{"compound": "clean Si(100)-p(2×2) with buckled dimers", "system": "I atom (bonded to Si of the surface; one of 2 alike) of reacted SiI4 (split into I2Si (on Si) and 2 × I (on Si)), areal coverage of 0.85 per square nanometer", "method": "HSE06 ΔSCF on r2SCAN+rVV10 geometries", "remark": "its lab check passed, but had no case like this; other products may be lower", "I 3d5/2 binding energy (referenced to the vacuum level of the adsorbate-free surface, calibrated to one measured line) [eV]": 624.44}
{"compound": "OH-terminated amorphous SiO2 (4.1 OH nm⁻²)", "system": "I atom (bonded to Ti; one of 2 alike) of intact adsorbed TiI4, areal coverage of 0.69 per square nanometer", "method": "r2SCAN ΔSCF on r2SCAN+rVV10 geometries", "remark": "its lab check passed, but had no case like this; one small patch, and a learned potential made the glass; the surface is metastable, as it has a lower form", "I 3d5/2 binding energy (referenced to the vacuum level of the adsorbate-free surface, calibrated to one measured line) [eV]": 624.14}
{"compound": "bare, unpassivated (110) RuAl", "system": "I atom (bonded to Si, and to 2 Ru and Al of the surface; one of 2 alike) of intact adsorbed SiI4, areal coverage of 1.00 per square nanometer", "method": "PBEsol ΔSCF on r2SCAN+rVV10 geometries", "remark": "its lab check passed, but had no case like this; at best metastable, as a reacted form is lower", "Fermi-referenced I 3d5/2 XPS binding energy calibrated to a single measured peak [eV]": 619.91}
{"compound": "bare, unpassivated (110) NiAl", "system": "I atom (bonded to 2 Ni and Al of the surface) of reacted HI (split into I (on Al and Ni) and H (on Ni)), areal coverage of 1.08 per square nanometer", "method": "r2SCAN ΔSCF on r2SCAN+rVV10 geometries", "remark": "its lab check passed, but had no case like this; other products may be lower", "Fermi-referenced I 3d5/2 XPS binding energy calibrated to a single measured peak [eV]": 619.86}
{"compound": "O-covered Ir(111) (0.25 ML, fcc sites, 2×2)", "system": "I atom (in HfI3; bonded to Hf) of reacted HfI4 (split into HfI3 (on Ir and O) and I (on Ir)), areal coverage of 0.98 per square nanometer", "method": "RPBE ΔSCF on r2SCAN+rVV10 geometries", "remark": "its lab check passed, but had no case like this; other products may be lower; a charge-transfer final state, so the main line may lie higher", "Fermi-referenced I 3d5/2 XPS binding energy calibrated to a single measured peak [eV]": 618.90}
{"compound": "bare NiSi(010), in the setting Pnma, whose b is the shortest axis", "system": "I atom (bonded to Si of the surface) of reacted SiH2I2 (split into SiH2 (on Ni and Si), I (on Ni) and I (on Si)), coverage 0.89 per nm²", "method": "r2SCAN ΔSCF on r2SCAN+rVV10 geometries", "remark": "its lab check passed, but had no case like this; the thin slab distorts; the surface is metastable, as it has a lower form; other products may be lower", "Fermi-referenced I 3d5/2 XPS binding energy calibrated to a single measured peak [eV]": 619.23}
{"compound": "amorphous Al2O3 with 7.2 OH per nm²", "system": "I atom (bonded to Ti) of intact adsorbed TiI4, coverage 0.90 per nm²", "method": "r2SCAN ΔSCF on r2SCAN+rVV10 geometries", "remark": "its lab check passed, but had no case like this; one small patch, and a learned potential made the glass; the surface is metastable, as it has a lower form; partly dissociated, with a bond stretched by over 18%; a bond of the surface opens", "I 3d5/2 binding energy (referenced to the vacuum level of the adsorbate-free surface, calibrated to one measured line) [eV]": 623.35}
{"compound": "bare Cu(111)", "system": "I atom (bonded to 3 Cu of the surface; one of 3 alike) of reacted SiI4 (split into ISi (on Cu) and 3 × I (on Cu)), coverage 1.14 per nm²", "method": "RPBE ΔSCF on r2SCAN+rVV10 geometries", "remark": "its lab check passed, but had no case like this; other products may be lower", "Fermi-referenced I 3d5/2 XPS binding energy calibrated to a single measured peak [eV]": 619.41}